DFT results

* intact O2 molecule in the interstitial space of amorphous In–Ga–Zn oxide (In/Ga/Zn = 2/1/3), at a site beside a void where it rests at charge 0 as a triplet O2 molecule, with O bonded to no metal, and O bonded to Zn at 2.39 Å, Fermi level at the conduction band minimum, against O2 gas: hybrid DFT (HSE06) (remark: a learned potential made the glass; not checked against measurements, and a related check on crystals missed; without dispersion; one site in one model; includes a lasting rearrangement of the glass) energy of formation for charge state 0 1.62 eV, energy of formation for charge state -1 0.83 eV
* interstitial H near the interface of orthorhombic Hf0.5Zr0.5O2(100) on amorphous Al2O3, 0.2 Å into the orthorhombic Hf0.5Zr0.5O2 from interface 2, bonded to 1 O at charge +1, bonded to 1 Al at charge -1, Fermi level at the VBM of orthorhombic Hf0.5Zr0.5O2, against H2 molecules: HISS (remark: one site in one model; the H stays a proton, with its electrons on the stack's own atoms; not checked against measurements) formation energy for a defect charge of 0 2.11 eV
* H at an interstitial site near the interface between (001)-oriented bixbyite In2O3 and an amorphous Al2O3 overlayer, 2.1 Å into the amorphous Al2O3 from interface 1, bonded to 1 O at charge +1, bonded to 1 Al at charge -1, Fermi level at the VBM of bixbyite In2O3, against H2 molecules: hybrid DFT (HSE06) (remark: one site in one model; not checked against measurements) formation energy for a defect charge of +1 -3.45 eV, formation energy for a defect charge of -1 5.01 eV
* interstitial H near the interface of HfO2/SiO2 on Si(110), 1.8 Å into the amorphous SiO2 from interface 1, the upper (110) face of Si against SiO2, bonded to 1 O at charge +1, bonded to 1 Hf + 1 Si at charge -1, Fermi level at the VBM of Si, against H2 molecules: HISS (remark: one site in one model; the H stays a proton, with its electrons on the stack's own atoms; not checked against measurements) formation energy for a defect charge of 0 1.54 eV
* a Si vacancy near the interface of Si4O5N2 on Si(001), 3.3 Å into the Si from interface 2, at a site bonded to 4 Si, Fermi level at the VBM of Si, against Si: DFT (r2SCAN) (remark: one site in one model; includes a wider rearrangement of the stack; the carrier is trapped on other atoms nearby; its rebonding leaves an atom further out short of a bond; not converged with the cell's size; a broken-symmetry spin state; not checked against measurements) formation energy for a defect charge of 0 2.74 eV, formation energy for a defect charge of -1 3.59 eV
* RuH2(PF3)3 adsorbed on RuAl(110) exposing both Al and Ru atoms: RPBE//rev-vdW-DF2 (remark: the same calculation in rev-vdW-DF2 missed its lab check; some starts fell apart, so it may be short-lived) formation energy referenced to solid Ru and gas-phase HF, PH3 and H2 -5.36 eV
* C2H5 adsorbed on Mo(110) precovered with 5.3 Br per nm², 1.12 nm² cell: RPBE//rev-vdW-DF2 (remark: the same calculation in rev-vdW-DF2 missed its lab check on clean surfaces; the layer rearranges into a higher form than its reference, and a lower one may exist) formation energy relative to CH4(g) and H2(g) 2.19 eV, change in adsorption energy relative to the clean surface (positive = weaker binding) 0.87 eV
* Al vacancy near the interface of pseudomorphic Al0.5Ga0.5N on GaN(0001), 3.5 Å into the Al0.5Ga0.5N from interface 2, the N face, (000-1), of GaN against Al0.5Ga0.5N, at a site bonded to 4 N, Fermi level at the VBM of GaN, against fcc Al: HISS (remark: one site in one model; the defect moves or rebonds away from this site; a hybrid's energy for a metal is a doubtful reference; not checked against measurements) formation energy for a defect charge of +2 8.46 eV
* near-interface O_i at the GaN(0001)/HfO2 interface, 4.4 Å into the amorphous HfO2 from interface 2, the N face, (000-1), of GaN against HfO2, bonded to 3 Hf + 1 O at charge 0, bonded to 4 Hf at charge -2, Fermi level at the VBM of GaN, against O2 molecules: HISS (remark: one site in one model; includes a wider rearrangement of the stack; not converged with the cell's size; not checked against measurements) formation energy for a defect charge of 0 0.32 eV
* CH3NCH/IrSi(011) (b < a < c setting, Si-terminated) with 7.6 Si/nm² preadsorbed, 1.57 nm² cell: RPBE//rev-vdW-DF2 (remark: the same calculation in rev-vdW-DF2 missed its lab check on clean surfaces) reaction energy to form it from the gases CH4, NH3 and H2 1.80 eV, change in adsorption energy relative to the clean surface (positive = weaker binding) -0.62 eV
* S at the O site near the interface of a-HfO2 on ML MoS2, 5.5 Å into the amorphous HfO2 from interface 2, at a site bonded to 3 Hf, Fermi level at the VBM of monolayer MoS2, against orthorhombic S8 and O2 molecules: HISS (remark: one site in one model; not checked against measurements) formation energy for a defect charge of +3 0.07 eV, formation energy for a defect charge of +1 3.52 eV, formation energy for a defect charge of 0 4.76 eV
* a Si vacancy near the interface of SiO2 on Si0.75Ge0.25(110) strained to Si, 0.8 Å into the Si0.75Ge0.25 from interface 2, at a site bonded to 1 O + 3 Si, Fermi level at the VBM of Si0.75Ge0.25, against Si: DFT (r2SCAN) (remark: one site in one model; includes a wider rearrangement of the stack; its rebonding leaves an atom further out short of a bond; not checked against measurements) formation energy for a defect charge of +1 3.31 eV
* CH on Al-terminated ZrAl3(110) with the ZrAl₃-type (D0₂₃) structure: rev-vdW-DF2 (remark: this method missed its lab check) formation energy relative to CH4(g) and H2(g) 1.05 eV
* an O vacancy near the interface of amorphous SiO2 on monolayer MoS2, 3.2 Å into the amorphous SiO2 from interface 2, at a site bonded to 2 Si, Fermi level at the VBM of monolayer MoS2, against O2 molecules: HISS (remark: one site in one model; not checked against measurements) formation energy for a defect charge of +1 7.00 eV, formation energy for a defect charge of 0 6.04 eV
* C substituting for Si close to the interface of SiO2 with the polar 4H-SiC surfaces, 2.3 Å into the amorphous SiO2 from interface 2, the C face, (000-1), of 4H-SiC against SiO2, at a site bonded to 4 O, Fermi level at the VBM of 4H-SiC, against graphite and Si: HISS (remark: one site in one model; includes a wider rearrangement of the stack; not checked against measurements) formation energy for a defect charge of 0 7.66 eV
* an O vacancy near the interface of amorphous HfO2 on amorphous Al2O3, 5.5 Å into the amorphous HfO2 from interface 1, at a site bonded to 3 Hf, Fermi level at the VBM of amorphous HfO2, against O2 molecules: hybrid DFT (HSE06) (remark: one site in one model; not converged with the cell's size; not checked against measurements) formation energy for a defect charge of +1 2.17 eV
* NH2NH on F-precovered Ru(0001) (11.8 F/nm²), 1.02 nm² cell: r²SCAN+rVV10//rev-vdW-DF2 (remark: the same calculation in rev-vdW-DF2 missed its lab check on clean surfaces) formation energy relative to NH3(g) and H2(g) -0.17 eV, change in adsorption energy relative to the clean surface (positive = weaker binding) -0.22 eV
* RhCl(CO) on Al/Rh-terminated RhAl(110) with 4.0 preadsorbed Cl atoms/nm², 1.01 nm² cell: rev-vdW-DF2 (remark: this method missed its lab check on clean surfaces; the layer rearranges into a higher form than its reference, and a lower one may exist) ΔE_form, energy zero set by solid Rh and CH4, H2O, HCl and H2 gases 0.39 eV, change in adsorption energy relative to the clean surface (positive = weaker binding) 0.24 eV
* interstitial oxygen in amorphous indium zinc oxide (In:Zn = 5:1), at a site where it rests at charge 0 as a peroxide ion, with O bonded to In at 2.13 Å, In at 2.21 Å, and O bonded to In at 2.14 Å, In at 2.33 Å, In at 2.63 Å, Fermi level at the conduction band minimum, against ½O2: HSE06 (relaxed in HSE06) (remark: a learned potential made the glass; not checked against measurements, and a related check on crystals missed; one site in one model; includes a lasting rearrangement of the glass) energy of formation for charge state -1 0.97 eV, energy of formation for charge state -2 0.07 eV
* extra hydrogen atom in an interstitial position near the boundary between Al2O3 (amorphous) and WSe2 (monolayer), 0.4 Å into the monolayer WSe2 from interface 2, bonded to 1 O at charge +1, bonded to 2 Al at charge -1, Fermi level at the VBM of monolayer WSe2, against H2 molecules: HSE06+D3(BJ) (remark: one site in one model; not checked against measurements) formation energy for a defect charge of 0 1.88 eV
* OH on CN-precovered Ir(111) (6.8 CN/nm²), 1.03 nm² cell: r²SCAN+rVV10//rev-vdW-DF2 (remark: the same calculation in rev-vdW-DF2 missed its lab check on clean surfaces; the layer rearranges into a higher form than its reference, and a lower one may exist; the search may have missed a lower arrangement of the layer) formation energy relative to H2O(g) and H2(g) 0.43 eV, change in adsorption energy relative to the clean surface (positive = weaker binding) 0.34 eV
* CH3CHCHC adsorbed on Al/Cu-terminated θ-CuAl2(101): optB88-vdW//rev-vdW-DF2 (remark: the same calculation in rev-vdW-DF2 missed its lab check) formation energy relative to CH4(g) and H2(g) 4.23 eV
* H_i defect in amorphous In-Al-Zn oxide, cation ratio In:Al:Zn = 3:1:2, mean over sites, Fermi level at the conduction band minimum, against ½H2: DFT (r2SCAN) (remark: a learned potential made the glass; not checked against measurements) energy of formation for charge state +1 -0.87 eV, E_form at charge -1 (only hydride sites included at charge -1) 1.23 eV
* SiHBr2 on the Mo/Si-terminated (110) surface of tetragonal MoSi2: r²SCAN+rVV10//rev-vdW-DF2 (remark: the same calculation in rev-vdW-DF2 missed its lab check; some starts fell apart, so it may be short-lived) reaction energy to form it from the gases HBr, SiH4 and H2 -3.44 eV